Formula & System & Method & Remark & Result \\
\hline
amorphous HfO2 with 6.7 OH per nm² & reaction O-[C4H12NSi]* + Hf(OiPr)4 → O-Hf(OiPr)3* + [C4H12NSi]OiPr (Hf(OiPr)4 = tetraisopropoxohafnium) at a full inhibitor layer of bis(dimethylamino)dimethylsilane (bound by SiMe2(NMe2)2 + H* → SiC4H12N* + C2H7N; 1.7 per nm²), less one molecule per cell,, 1.19 nm² cell & ωB97M-V//r2SCAN+rVV10 & not checked against measurements; one patch of a glass that a learned potential made & transition-state energy (relative to the separated reactants) -0.42 eV; reaction energy (from the separated reactants to the adsorbed products) -1.39 eV; reaction energy (from the separated reactants to the separated products) -0.20 eV \\
clean (110) surface of tungsten & reaction Hf(NMe2)4 → C8H23HfN4* + H* (by C-H scission; Hf(NMe2)4 = tetrakis(dimethylamido)hafnium) at a full inhibitor layer of 1-octanethiol (bound by OctSH → C8H17S* + ½ H2; 6.1 per nm²), less one molecule per cell,, cell footprint 1.48 nm², gas pressure set to 10 Pa & transition-state theory on optB88-vdW//r2SCAN+rVV10 & not checked against measurements; from a constrained structure, not a true saddle; the final products' energy is unknown; the inhibitors move aside, over an unknown barrier; with estimated vibrations & log10 of the net rate per site in s⁻¹, ignoring competing reactions (150 °C) -60.3; log10 of the net rate per site in s⁻¹, ignoring competing reactions (250 °C) -50.1; log10 of the net rate per site in s⁻¹, ignoring competing reactions (350 °C) -43.1 \\
bare TiN(100) slab & MoCl5 adsorbed on a full inhibitor layer of diethyl disulfide (bound by Et2S2 → 2 C2H5S*; 2.8 per nm²), 1.78 nm² of surface per supercell & transition-state theory on rev-vdW-DF2//r2SCAN+rVV10 & not checked against measurements; its electronic state is in doubt; the adsorbed precursor is ionized, so this holds only at about one per cell; with estimated vibrations & Arrhenius activation energy of molecular desorption (400 °C) 1.02 eV; log10 of the rate constant of molecular desorption in s⁻¹ (250 °C) 7.0; log10 of the rate constant of molecular desorption in s⁻¹ (400 °C) 9.2; log10 of the rate constant of molecular desorption in s⁻¹ (550 °C) 10.6 \\
amorphous SiO2 with 4.1 OH per nm² & reaction C4H7O2* + H2 → nPrCOOH + H* at a full inhibitor layer of butanoic acid (bound by nPrCOOH + OH* → C4H7O2* + H2O; 3.4 per nm²), 1.45 nm² cell, gas at 10 Pa & transition-state theory on HSE06-D3(BJ)//r2SCAN+rVV10 & r2SCAN+rVV10 missed its lab check on layers' densities and losses; a lower path may exist; one patch of a glass that a learned potential made; the loss may only thin the layer; the saddle covers only part of the step; the slab has a lower form & log10 of the net rate per site in s⁻¹, ignoring competing reactions (150 °C) -15.5; log10 of the net rate per site in s⁻¹, ignoring competing reactions (250 °C) -12.1; log10 of the net rate per site in s⁻¹, ignoring competing reactions (350 °C) -9.9; log10 of the net rate per site in s⁻¹, ignoring competing reactions (450 °C) -8.2 \\
wurtzite CoO(0001) with 5.7 bridging OH per nm² (a model of cobalt's native oxide) & reaction Ru(tmm)(CO)3 → C7H5O3Ru* + H* (by C-H scission, and then H2O leaves to the gas; Ru(tmm)(CO)3 = tricarbonyl(trimethylenemethane)ruthenium) at a full inhibitor layer of ethanol (bound by EtOH + OH* → C2H5O* + H2O; 5.7 per nm²), less one molecule per cell,, 1.40 nm² cell & HSE06-D3(BJ)//r2SCAN+rVV10 & not checked against measurements; from a constrained structure, not a true saddle; the inhibitors move aside, over an unknown barrier & transition-state energy (relative to the separated reactants) 2.00 eV; activation barrier (from the adsorbed state) 2.42 eV; shift of the transition-state energy by the inhibitor (inhibited less uninhibited surface, each at its best site) 1.74 eV \\
clean (0001) surface of ruthenium & reaction Ru(tmm)(CO)3 → C7H5O3Ru* + H* (by C-H scission; Ru(tmm)(CO)3 = tricarbonyl(trimethylenemethane)ruthenium) at a full inhibitor layer of imidazole (bound by imidazole → C3H3N2* + ½ H2; 4.4 per nm²), 1.57 nm² of surface per supercell & r2SCAN+rVV10 & the inhibitors move aside, over an unknown barrier & Bader charge of the reacting C atom at the transition state -0.36 e; Bader charge of the reacting H atom at the transition state 0.00 e \\
H-terminated Si(100)-(2×1), one H per surface dimer atom & reaction Si-H* + Mo(NtBu)2(NMe2)2 → Si-(Mo(NtBu)2(NMe2)2·H)* (Mo(NtBu)2(NMe2)2 = bis(tert-butylimido)bis(dimethylamido)molybdenum), 2.36 nm² of surface per supercell & rev-vdW-DF2//r2SCAN+rVV10 & r2SCAN+rVV10 missed its lab check on barriers & activation barrier (from the adsorbed state) 1.10 eV; transition-state energy (relative to the separated reactants) 0.47 eV \\
Si$_{0.5}$Ge$_{0.5}$(100)-(2×1) with the dangling bond of each dimer atom saturated by one H & reaction Si-H* + HfCp(NMe2)3 → Si-Hf(C5H5)(NMe2)2* + HNMe2 (HfCp(NMe2)3 = (cyclopentadienyl)tris(dimethylamido)hafnium), 1.22 nm² of surface per supercell & optB88-vdW//r2SCAN+rVV10 & r2SCAN+rVV10 missed its lab check on barriers; one random arrangement of the alloy & activation barrier (from the adsorbed state) 0.61 eV; transition-state energy (relative to the separated reactants) -0.25 eV \\
clean (110) surface of molybdenum & reaction MoCl5 → MoCl4* + Cl* at a full inhibitor layer of FC6H4NH2 (bound by FC6H4NH2 → C6H5NF* + ½ H2; 2.6 per nm²), cell footprint 1.54 nm², gas pressure set to 10 Pa & transition-state theory on rev-vdW-DF2//r2SCAN+rVV10 & not checked against measurements; from a constrained structure, not a true saddle; other bonds change too; the inhibitors move aside, over an unknown barrier; with estimated vibrations & log10 of the reverse rate constant in s⁻¹ (400 °C) 8.4 \\
clean (111) surface of copper & tetraisopropoxohafnium adsorbed on a full inhibitor layer of acetic acid (bound by AcOH → C2H3O2* + ½ H2; 6.7 per nm²), less one molecule per cell,, 1.48 nm² of surface per supercell & transition-state theory on r2SCAN+rVV10 & not checked against measurements; with estimated vibrations & Arrhenius activation energy of molecular desorption (250 °C) 0.79 eV; log10 of the prefactor of molecular desorption in s⁻¹ (250 °C) 19.9; log10 of the rate constant of molecular desorption in s⁻¹ (150 °C) 10.4; log10 of the rate constant of molecular desorption in s⁻¹ (250 °C) 12.2 \\
m-ZrO$_{2}$($\bar{1}$11) hydroxylated with 4.5 bridging OH nm⁻² & reaction O-H* + MoCl5 → O-MoCl4* + HCl at a full inhibitor layer of butanal (bound by butanal + H* → C4H9O*; 3.0 per nm²), less one molecule per cell,, cell footprint 1.33 nm², gas pressure set to 10 Pa & transition-state theory on rev-vdW-DF2//r2SCAN+rVV10 & not checked against measurements; with estimated vibrations & log10 of the net rate per site in s⁻¹, ignoring competing reactions (250 °C) 4.1; log10 of the net rate per site in s⁻¹, ignoring competing reactions (400 °C) 3.8; log10 of the net rate per site in s⁻¹, ignoring competing reactions (550 °C) 3.3 \\
bare cubic TaN(100), distorted & HfCl4 adsorbed on a full inhibitor layer of aniline (bound by aniline → C6H6N* + ½ H2; 3.9 per nm²), less one molecule per cell,, cell footprint 1.54 nm², gas pressure set to 10 Pa & transition-state theory on rev-vdW-DF2//r2SCAN+rVV10 & not checked against measurements; its electronic state is in doubt; the ideal slab's distortion is peculiar to this cell; with estimated vibrations & log10 of the equilibrium fractional coverage by the intact molecule, ignoring reactions (250 °C) 0.0 \\
amorphous Al$_{2}$O$_{3}$ with 7.2 OH per 100 Å² of surface & reaction O-[C5H10F3Si]* + MoCl5 → O-MoCl4* + [C5H10F3Si]Cl at a full inhibitor layer of (dimethylamino)dimethyl(3,3,3-trifluoropropyl)silane (bound by SiMe2(C2H4CF3)(NMe2) + H* → SiC5H10F3* + C2H7N; 1.8 per nm²), 1.11 nm² of surface per supercell & optB88-vdW//r2SCAN+rVV10 & not checked against measurements; one patch of a glass that a learned potential made; other bonds change too; the slab has a lower form & reaction energy (from the separated reactants to the adsorbed products) -1.05 eV; reaction energy (from the separated reactants to the separated products) -0.88 eV \\
amorphous-like RuO$_{2}$ layer on Ru(0001) with 3.8 surface OH per nm² (modelling Ru's native oxide) & tetrakis(dimethylamido)hafnium adsorbed on a full inhibitor layer of pyridine (bound by pyridine → pyridine*; 1.9 per nm²), less one molecule per cell,, 1.57 nm² of surface per supercell & r2SCAN+rVV10 & one patch of a glass that a learned potential made & shortest distance from the molecule's N to the surface's H 1.80 Å; shortest distance from the molecule's Hf to the surface's O 2.12 Å; height of the precursor's Hf above the undisturbed layer's top heavy atom -2.0 Å; net Bader charge of the adsorbed molecule 0.56 e \\
H-terminated Ge(100)-(2×1), one H per surface dimer atom & RuO4 adsorbed, 1.28 nm² of surface per supercell & HSE06-D3(BJ)//r2SCAN+rVV10 & not checked against measurements; an electron probably moves on adsorption; its electronic state is in doubt & molecular adsorption energy (negative if bound) -0.54 eV \\
amorphous WO3 with 4.1 OH per nm² (a model of tungsten's native oxide) & reaction C4H10O3P* + H2 → BuPO3H2 + H* at a full inhibitor layer of butylphosphonic acid (bound by BuPO3H2 + OH* → PC4H10O3* + H2O; 1.4 per nm²), 1.46 nm² cell, gas at 10 Pa & transition-state theory on r2SCAN+rVV10 & this method missed its lab check on layers' densities and losses; a lower path may exist; one patch of a glass that a learned potential made; other bonds change too & log10 of the net rate per site in s⁻¹, ignoring competing reactions (150 °C) -23.5; log10 of the net rate per site in s⁻¹, ignoring competing reactions (250 °C) -18.6; log10 of the net rate per site in s⁻¹, ignoring competing reactions (350 °C) -15.2; log10 of the net rate per site in s⁻¹, ignoring competing reactions (450 °C) -12.8 \\
Mo native oxide, modeled as a-MoO$_{3}$ with 4.1 OH/nm² & reaction [C2H5O]* + MoO2Cl2 → Cl* + [C2H5O]MoO2Cl at a full inhibitor layer of ethanol (bound by EtOH + OH* → C2H5O* + H2O; 3.4 per nm²), less one molecule per cell,, 1.46 nm² of surface per supercell & HSE06-D3(BJ)//r2SCAN+rVV10 & not checked against measurements; one patch of a glass that a learned potential made & reaction energy (from the separated reactants to the separated products) 0.19 eV \\
amorphous Si3N4 with 4.3 NH2 and 4.3 NH per nm² & reaction N-H* + Hf(NMe2)4 → N-Hf(NMe2)3* + HNMe2 (Hf(NMe2)4 = tetrakis(dimethylamido)hafnium) at a full inhibitor layer of (3-aminopropyl)triethoxysilane (bound by APTES → SiC9H22NO3* + H*; 1.7 per nm²), 1.16 nm² cell & rev-vdW-DF2//r2SCAN+rVV10 & not checked against measurements; its edge-sharing tetrahedra may be unusually reactive; one patch of a glass that a learned potential made; the reference layer relaxed to a lower form; the slab has a lower form & reaction energy (from the separated reactants to the adsorbed products) -0.95 eV \\
clean (0001) surface of cobalt & reaction C6H17N2Si* → CH2* + C5H15N2Si* at a full inhibitor layer of bis(dimethylamino)dimethylsilane (bound by SiMe2(NMe2)2 → SiC6H17N2* + ½ H2; 0.7 per nm²), 1.47 nm² of surface per supercell & transition-state theory on r2SCAN+rVV10 & this method missed its lab check on layers' densities and losses; the products may lie far above their lowest places; with estimated vibrations & log10 of the reverse rate constant in s⁻¹ (250 °C) 11.9 \\